Within PBEsol, Co5Ni4CuAg2 (Cm) is found to have a density of states within about 0.4 eV of the Fermi level of 1.081 states/eV per atom, a spin polarisation near the Fermi level of -66.17 % and a largest spin moment on one atom of 1.738 μB.
Germanium substituting for lead (GePb) in a sheet of PbFAt (substituted fraction x = 1/8) was studied in PET-MAD-S 1.6 (machine-learned potential), where its substitution energy equals 1.6 eV.
Zr4AuIn3 (P4/mmm) was studied in HSE06, where its density of states within about 0.4 eV of the Fermi level equals 0.505 states/eV per atom.
Within HSE06, the (100) surface of FePtNi2 (I-4m2) (5.4 Å film) is found to have a theoretical band gap of 0.0 eV.
KRuO3 (R-3) was studied in HSE06, where its density of states within about 0.4 eV of the Fermi level equals 0.282 states/eV per atom.
Within SG4, a neutral missing tungsten atom (VW) in triclinic NbWS4 (P1) (36-atom host supercell) is found to have a density of states within about 0.4 eV of the Fermi level of 0.524 states/eV per atom.
Se substituting for O in RbLiO (Pnma) (1 in 8) was studied in rVV10, where its theoretical widest gap near the Fermi level equals 1.942 eV and its theoretical gap between filled and empty levels equals 1.942 eV.
Within SevenNet-l3i5 (machine-learned potential), a neutral Se vacancy (next to 3 Hg and 1 Mg) in Mg2HgZn2Se5 (Cm) (30-atom cell, from the pure elements) is found to have a defect formation energy of 1.6 eV.
A (001) slab of orthorhombic IrAg2Zn8 (Immm) (17.0 Å thick film) was studied in PBEsol, where its work function equals 4.2 eV.
Within optPBE-vdW, a (11-20) slab of rhombohedral HgGa4Sb4Te (R3m) (6.5 Å thick film) is found to have an electron affinity of 4.7 eV.
InB2NSb2 (Cm) was studied in r2SCAN, where its lattice constant a equals 6.358 Å, its lattice constant b equals 3.664 Å, its lattice constant c equals 9.085 Å, its density equals 6.182 g/cm³, its mean distance to the nearest neighbour equals 2.014 Å and its mean distance from In to its 3 nearest neighbours equals 2.240 Å.
Within PBEsol, a (100) slab of stannite-type Cu2CdSiTe4 (9.1 Å thick film) (remark: doubtful: the cells may differ in a second way, such as a distortion that only some of them made, so their differences needn't come from the stated change) is found to have an electron affinity of 4.5 eV.
tetragonal AgZnPO4 (I-4) was studied in SevenNet-0 (machine-learned potential), where its elastic constant C44 equals 20.72 GPa, its Poisson's ratio (Hill average) equals 0.382, its longitudinal speed of sound in a polycrystal equals 4.631 km/s, its transverse speed of sound in a polycrystal equals 2.025 km/s and its elastic Debye temperature equals 277.1 K.
A neutral missing oxygen atom (VO) (site 9 of 9) in triclinic YZr4O9 (P1) (28-atom host supercell) was studied in vdW-DF-cx, where its density of states within about 0.4 eV of the Fermi level equals 0.187 states/eV per atom.
Oxygen substituting for nitrogen (ON) in orthorhombic In4NP3 (Amm2) (substituted fraction x = 1/4) was studied in r2SCAN, where its lattice constant a equals 4.055 Å, its lattice constant b equals 8.057 Å, its lattice constant c equals 11.35 Å, its mean distance from the doped site to its 4 nearest neighbours equals 2.395 Å and its change in volume per atom equals 0.903 %.
Within optB88-vdW, a neutral Sb vacancy (3-fold site) in KV3Sb5 (P6/mmm) (27-atom cell) is found to have a density of states within about 0.4 eV of the Fermi level of 0.476 states/eV per atom.
A neutral Ge vacancy (site 6 of 8) in Ti2PtPdGe2 (Pm) (48-atom cell, from the pure elements) was studied in r2SCAN, where its defect formation energy equals 4.0 eV.
trigonal MnFeCoNi (P3m1) was studied in PET-OMat-S (machine-learned potential), where its lowest optical phonon at the zone centre (negative if imaginary) equals 126.4 cm⁻¹.
monoclinic Nb4MoSi3 (C2/c) was studied in HISS, where its density of states within about 0.4 eV of the Fermi level equals 0.440 states/eV per atom.
Within HSE06, nitrogen substituting for sulfur (NS) (site 1 of 3) in trigonal Pb5SnS3Se3 (P3m1) (substituted fraction x = 1/9) (remark: doubtful) is found to have a net spin moment of the cell of 0.500 μB and a largest spin moment on one atom of 0.032 μB.
Within optB88-vdW, YRhPt (Imma) is found to have a density of states within about 0.4 eV of the Fermi level of 0.746 states/eV per atom.
Ta6Te3S (Amm2) was studied in rev-vdW-DF2, where its theoretical band gap equals 0.0 eV.
A (10-10) slab of hexagonal LaPd2Ga (P63/mmc) (11.4 Å thick film) was studied in OFR2, where its work function equals 3.3 eV.
Within HSE06, Cd substituting for Sn in In6Sn (R-3) (1 in 5) (remark: doubtful: it includes the strain energy of another functional's geometry) is found to have a substitution energy of 0.0 eV.
Within HSE06, rhombohedral GeSi7C7Sn (R3m) is found to have a density of states within about 0.4 eV of the Fermi level of 0.078 states/eV per atom.
Within PBEsol+D3(BJ), silver substituting for strontium (AgSr) in rhombohedral SrSnO3 (R-3c) (doped with 25% silver) is found to have a net spin moment of the cell of 0.998 μB.
Phosphorus substituting for arsenic (PAs) (site 1 of 3) in orthorhombic Ba2AuCu3As4 (C222) (substituted fraction x = 1/12) was studied in MACE-MPA-0 (machine-learned potential), where its substitution energy equals 0.1 eV.
A neutral missing vanadium atom (Va_V) (next to 2 Pd and 12 V) in tetragonal V7Pd (I4/mmm) (32-atom host supercell) was studied in r2SCAN-L, where its density of states within about 0.4 eV of the Fermi level equals 1.195 states/eV per atom.
Within LDA, tetragonal Ba2CuZnO4 (P4/mmm) is found to have a density of states within about 0.4 eV of the Fermi level of 0.107 states/eV per atom.
Within HSE12+SOC, a (11-20) slab of rhombohedral ordered In0.25Al0.75P0.5As0.5 (R3m) (10.0 Å thick film) is found to have an electron affinity of 4.2 eV.
Within HSE06, a (110) slab of cubic Sr2MgSn (Fm-3m) (8.5 Å thick film) is found to have a theoretical band gap of 0.0 eV.
The (100) surface of Pt2AgZn2 (P4/mbm) (7.3 Å film) was studied in r2SCAN, where its density of states within about 0.2 eV of the Fermi level equals 0.268 states/eV per atom.